## C2H4O2SSe [Pc], at 6 GPa
RS-DDH results
computed band gap: 4.84 eV